Computed values

monoclinic GeSi (Pm), neutral Si-on-Ge antisite (SiGe) (site 1 of 4), 32-atom cell, Ge-rich; AM05 (remark: doubtful: it includes the strain energy of another functional's geometry); energy of formation: 0.0 eV
SrCaBr4 (R-3m), neutral Sr vacancy, 24-atom cell, from the pure elements; GGA-PBE; energy of formation: 8.0 eV
α-NaFeO2-type HfN2Sr, neutral Hf vacancy (VHf), 28-atom cell, from the pure elements; GGA-PBEsol; energy of formation: 11.3 eV
YPtGa3 (I-4m2), neutral O interstitial, 25-atom cell, from the pure elements; MACE-MPA-0 (machine-learned potential); energy of formation: -2.7 eV
hexagonal MoSe2Te2W (P-6m2), neutral Se vacancy (VSe), 24-atom cell, from the pure elements; rev-vdW-DF2; energy of formation: 3.6 eV
monoclinic C5Si4Sn (Cm), neutral Si vacancy (VSi) (site 3 of 4), 30-atom cell, from the pure elements; r2SCAN meta-GGA (remark: doubtful: it includes the strain energy of another functional's geometry); energy of formation: 7.8 eV
SnSiC2 (P3m1), neutral Sn-on-Si antisite (site 3 of 3), 36-atom cell, from the pure elements; PET-OMat-S+D3(BJ) (machine-learned potential); energy of formation: 1.3 eV
In4Ga3AlN8 (Cm), neutral In vacancy (site 1 of 4), 32-atom cell, from the pure elements; GGA-PBEsol; energy of formation: 6.4 eV
monoclinic Se4TiZr (P2/m), neutral native Ti interstitial (Ti(i)), 24-atom cell, from the pure elements; r2SCAN+D3(BJ) (remark: doubtful: it includes the strain energy of another functional's geometry); energy of formation: -1.8 eV
trigonal CdHgSTe (P3m1), neutral Hg vacancy (VHg), 36-atom cell, from the pure elements; PET-OMat-S+D3(BJ) (machine-learned potential); energy of formation: 1.6 eV
Sn3Ge2Si (P3m1), neutral Ge vacancy (next to 1 Ge and 3 Si), 24-atom cell, from the pure elements; GGA-PBE (remark: doubtful: it includes the strain energy of another functional's geometry); energy of formation: 0.7 eV
monoclinic La7PdRuTe2 (Cm), neutral Ru-on-La antisite (RuLa) (site 1 of 7), 33-atom cell, from the pure elements; r2SCAN+rVV10 (remark: doubtful: it includes the strain energy of another functional's geometry); energy of formation: 1.2 eV
trigonal AlAs2Ga2P (P3m1), neutral Ga-on-As antisite (GaAs) (next to 4 Ga), 24-atom cell, from the pure elements; GGA-PBE (remark: doubtful); energy of formation: 1.7 eV
orthorhombic Ge5Si (Imm2), neutral Ge-on-Si antisite (GeSi), under -0.75% of biaxial strain in the (001) plane, 54-atom cell, Ge-rich; PET-MAD-S 1.6 (machine-learned potential); energy of formation: 0.0 eV
trigonal Ge11Pb (P3m1), neutral Ge vacancy (VGe) (site 5 of 11), 48-atom cell, Ge-rich; GGA-PBE (remark: doubtful: it includes the strain energy of another functional's geometry); energy of formation: 1.7 eV
B32 GaLi, neutral Ga vacancy (VGa), 32-atom cell, Li-rich; MS2 (remark: doubtful); energy of formation: 0.0 eV
rhombohedral AlO3Y (R32), neutral Y vacancy (VY), 40-atom cell, from the pure elements; DFT-LDA (remark: doubtful: it includes the strain energy of another functional's geometry); energy of formation: 11.8 eV
trigonal MoN2Ta (P3m1), neutral H at an interstitial site (H(i)), 32-atom cell, from the pure elements; PW91 (remark: doubtful: it includes the strain energy of another functional's geometry); energy of formation: 1.6 eV
A15 GeV3, neutral Ge-on-vanadium antisite (Ge(V)), 32-atom cell, V-rich; DFT-LDA; energy of formation: 1.8 eV
trigonal CrHfN3Zr (P3m1), neutral H at an interstitial site (H(i)), 24-atom cell, from the pure elements; rSCAN (remark: doubtful: it includes the strain energy of another functional's geometry); energy of formation: 1.4 eV
rhombohedral CdGe2Li2Si (R3m), neutral Si vacancy (VSi), 24-atom cell, from the pure elements; r2SCAN meta-GGA (remark: doubtful: it includes the strain energy of another functional's geometry); energy of formation: 0.5 eV
GeSi3 (R-3), neutral Ge vacancy, 32-atom cell, Ge-rich; BLYP (remark: doubtful: it includes the strain energy of another functional's geometry); energy of formation: 1.3 eV
Au2O (Pn-3m), neutral Au interstitial, 24-atom cell, Au-rich; GGA-PBEsol; energy of formation: 1.0 eV
orthorhombic B2Os, neutral native B interstitial (B(i)), 24-atom cell, Os-rich; PET-MAD-S 1.6 (machine-learned potential); energy of formation: 3.7 eV
alpha-PbO2-type GeO2, neutral H at an interstitial site (H(i)), 24-atom cell, Ge-rich; PET-OMAD-S (machine-learned potential); energy of formation: 0.7 eV
tetragonal Au4LaO8Rb (I-4), neutral O vacancy (VO) (site 2 of 2), 28-atom cell, from the pure elements; DFT-LDA (remark: doubtful: it includes the strain energy of another functional's geometry); energy of formation: 2.5 eV
rhombohedral Li2NbO6Ta (R3), neutral Ta vacancy (VTa), 40-atom cell, from the pure elements; PET-OMat-S (machine-learned potential); energy of formation: 17.3 eV
triclinic Al3Na7O8 (P-1), neutral Na vacancy (VNa) (site 7 of 7), 36-atom cell, from the pure elements; GGA-PBEsol; energy of formation: 3.4 eV
beta-N4Sn3, neutral O at an interstitial site (O(i)), 28-atom cell, N-rich; vdW-DF-C09 (remark: doubtful: it includes the strain energy of another functional's geometry); energy of formation: -0.5 eV
tetragonal CrN (I4/mmm), neutral Cr vacancy (VCr), 32-atom cell, Cr-rich; MACE-MPA-0 (machine-learned potential); energy of formation: 0.4 eV
trigonal S3SeTi2 (P3m1), neutral S-on-Se antisite (SSe), 24-atom cell, from the pure elements; PBE+D3(BJ); energy of formation: -0.4 eV
zinc-blende AlSb, neutral Sb-on-Al antisite (SbAl), 32-atom cell, Sb-rich; MACE-MPA-0 (machine-learned potential); energy of formation: 0.9 eV